Computed values

PBEsol run on FeTi3N2 in No. 194 finished: G-modulus = 97 GPa, Young's modulus (Y) = 253 GPa
r2SCAN run on Tc4As3 in No. 62 finished: G-modulus = 72 GPa, Young's modulus (Y) = 191 GPa
r2SCAN run on Cu2RuO4 in No. 2 finished: theoretical Eg = 0.0 eV
HSE06, with r²SCAN's spin-orbit correction run on TlPb2BiO4 in Cmm2 finished: theoretical bandgap of the PV cell absorber = 1.77 eV
r²SCAN+U run on AgMg3Fe2O4(BO3)2 in No. 55 finished: density = 4.40 g/cm^3, energy relative to the most stable decomposition products = 43 meV/atom
r²SCAN+rVV10 run on CsYSn4S10 in Cm finished: net magnetic moment μ = 0.0 μB/atom
r2SCAN run on Sc2WN4 in No. 42 finished: ΔHf = -1.4 eV/atom
the RPA on a reaction (on r²SCAN's orbitals) run on Li2Au5Al in Pbam finished: exothermicity of N2 uptake (RPA) = 4.67 eV per molecule
r2SCAN run on Au4O5Te in No. 119 finished: G-modulus = 39 GPa, Young's modulus (Y) = 102 GPa
r2SCAN run on MgVCrCuZnSn in No. 8 finished: maximum local magnetic moment = 3.37 Bohr magnetons, Js = 0.00 T, unsigned degree of spin polarisation at EF = 0.00 %
r²SCAN+rVV10 run on HfNi4As4 in No. 6 finished: density = 9.12 g/cm^3, energy relative to the most stable decomposition products = 44 meV/atom, cohesive energy of the solid = 4.77 eV/atom, Fermi-level density of states = 0.47 per eV per atom
r²SCAN+rVV10 run on Ra2Ba4Au3Sb3 in P-3m1, (11-20) surface finished: surface energy = 0.6 J/m2
r²SCAN+U run on Ba2MnF7 in No. 9 finished: ΔHf = -3.7 eV/atom
r2SCAN run on AlGe3MoN5 in No. 1 finished: ΔHf = -0.5 eV/atom
r2SCAN run on Ba3Fe2Sc2Si2O5 in No. 139 finished: density = 5.09 g/cm^3, energy relative to the most stable decomposition products = 62 meV/atom, cohesive energy of the solid = 5.65 eV/atom, Fermi-level density of states = 0.30 per eV per atom
HSE06 run on CsNaSrSi4 in No. 198 finished: theoretical Eg = 2.2 eV